Within r2SCAN+rVV10 shifted to the HSE06 gap, AsP3 [Pm] is found to have a refractive index extrapolated to infinite wavelength of 3.98, an optical dielectric constant of 15.9, a refractive index n (λ = 589 nm) of 3.74, a long-wavelength Δn of 1.483, an optical anisotropy Δn (589 nm) of 0.633 and a direct absorption onset at α = 1 μm⁻¹ of 0.51 eV.
Within r2SCAN shifted to the HSE06 gap, Sc2S3 [R-3c] is found to have a refractive index extrapolated to infinite wavelength of 2.62, an optical dielectric constant of 6.85, a refractive index n (λ = 589 nm) of 2.86, a long-wavelength Δn of 0.002, an optical anisotropy Δn (589 nm) of 0.015 and an Abbe number Vd of 7.4.
WRb2O2F4 [C2/m] was studied in r2SCAN shifted to the HSE06 gap, where its refractive index extrapolated to infinite wavelength equals 1.68, its optical dielectric constant equals 2.83, its refractive index n (λ = 589 nm) equals 1.71, its long-wavelength Δn equals 0.328, its optical anisotropy Δn (589 nm) equals 0.363 and its Abbe number Vd equals 34.
Within r2SCAN+rVV10 shifted to the HSE06 gap, C3H10NO3P [P21] is found to have a refractive index extrapolated to infinite wavelength of 1.57, an optical dielectric constant of 2.47, a refractive index n (λ = 589 nm) of 1.58, a long-wavelength Δn of 0.023, an optical anisotropy Δn (589 nm) of 0.023 and an Abbe number Vd of 75.
Within r2SCAN shifted to the HSE06 gap, TlK5F8 [I-4] is found to have a refractive index extrapolated to infinite wavelength of 1.51, an optical dielectric constant of 2.29, a refractive index n (λ = 589 nm) of 1.53, a long-wavelength Δn of 0.004, an optical anisotropy Δn (589 nm) of 0.006 and an Abbe number Vd of 52.
Within r2SCAN shifted to the HSE06 gap with spin–orbit coupling, PbNa2GeBr6 [R3] is found to have a refractive index extrapolated to infinite wavelength of 2.15, an optical dielectric constant of 4.64, a refractive index n (λ = 589 nm) of 2.34, a long-wavelength Δn of 0.010, an optical anisotropy Δn (589 nm) of 0.007 and a direct absorption onset at α = 1 μm⁻¹ of 2.41 eV.
C17H17BrO3 [P-1] was studied in r2SCAN+rVV10 shifted to the HSE06 gap, where its refractive index extrapolated to infinite wavelength equals 1.71, its optical dielectric constant equals 2.93, its refractive index n (λ = 589 nm) equals 1.74, its long-wavelength Δn equals 0.225, its optical anisotropy Δn (589 nm) equals 0.254 and its Abbe number Vd equals 33.
Tl6WO12 [R-3] was studied in r2SCAN shifted to the HSE06 gap, where its refractive index extrapolated to infinite wavelength equals 2.49, its optical dielectric constant equals 6.18, its refractive index n (λ = 589 nm) equals 2.81, its long-wavelength Δn equals 0.094, its optical anisotropy Δn (589 nm) equals 0.067 and its direct absorption onset at α = 1 μm⁻¹ equals 1.80 eV.
UHg2KCl6 [Fm-3m] was studied in r2SCAN+U shifted to the HSE06 gap, where its refractive index extrapolated to infinite wavelength equals 1.83, its optical dielectric constant equals 3.34, its refractive index n (λ = 589 nm) equals 1.74, its direct absorption onset at α = 1 μm⁻¹ equals 1.88 eV, its computed optical absorption onset relative to Eg equals 0.07 eV and its direct absorption onset at α = 10 μm⁻¹ equals 3.49 eV.
Within r2SCAN+U+rVV10 shifted to the HSE06 gap, MnK3Rb3Br8 [R-3m] is found to have a refractive index extrapolated to infinite wavelength of 1.62, an optical dielectric constant of 2.62, a refractive index n (λ = 589 nm) of 1.64, a long-wavelength Δn of 0.004, an optical anisotropy Δn (589 nm) of 0.004 and an Abbe number Vd of 36.
Ag2CsBr3 [Cmcm] was studied in r2SCAN+rVV10 shifted to the HSE06 gap, where its refractive index extrapolated to infinite wavelength equals 1.89, its optical dielectric constant equals 3.56, its refractive index n (λ = 589 nm) equals 1.94, its long-wavelength Δn equals 0.016, its optical anisotropy Δn (589 nm) equals 0.024 and its Abbe number Vd equals 20.
Within r2SCAN+U+rVV10 shifted to the HSE06 gap, VMn2O9 [P21] is found to have a refractive index extrapolated to infinite wavelength of 2.46, an optical dielectric constant of 6.06, a refractive index n (λ = 589 nm) of 3.04, a long-wavelength Δn of 0.120, an optical anisotropy Δn (589 nm) of 0.499 and a direct absorption onset at α = 1 μm⁻¹ of 2.12 eV.
TiSrO3 [R-3] was studied in r2SCAN shifted to the HSE06 gap, where its refractive index extrapolated to infinite wavelength equals 2.02, its optical dielectric constant equals 4.08, its refractive index n (λ = 589 nm) equals 2.07, its long-wavelength Δn equals 0.081, its optical anisotropy Δn (589 nm) equals 0.090 and its Abbe number Vd equals 31. Experiment gives TiSrO3 (Pm-3m) a refractive index of 2.409 (single crystal, at 589 nm) and an electronic permittivity of 6.1 (from refractive index squared). Experiment gives TiSrO3 (phase not stated) a size of the birefringence of 0.001 (single crystal, 99% 18O-substituted, ferroelectric, approximate low-temperature maximum, zero field, rotating analyzer).
Ga3FeCa4O10 [P21/c] was studied in r2SCAN+U shifted to the HSE06 gap, where its refractive index extrapolated to infinite wavelength equals 1.89, its optical dielectric constant equals 3.58, its refractive index n (λ = 589 nm) equals 1.93, its long-wavelength Δn equals 0.022, its optical anisotropy Δn (589 nm) equals 0.028 and its Abbe number Vd equals 29.
Within r2SCAN shifted to the HSE06 gap, LuAgC2O6 [C2/c] is found to have a refractive index extrapolated to infinite wavelength of 1.77, an optical dielectric constant of 3.12, a refractive index n (λ = 589 nm) of 1.79, a long-wavelength Δn of 0.102, an optical anisotropy Δn (589 nm) of 0.108 and an Abbe number Vd of 53.
AlYSe3 [Pm] was studied in r2SCAN+rVV10 shifted to the HSE06 gap, where its refractive index extrapolated to infinite wavelength equals 2.42, its optical dielectric constant equals 5.84, its refractive index n (λ = 589 nm) equals 2.61, its long-wavelength Δn equals 0.113, its optical anisotropy Δn (589 nm) equals 0.207 and its direct absorption onset at α = 1 μm⁻¹ equals 2.46 eV.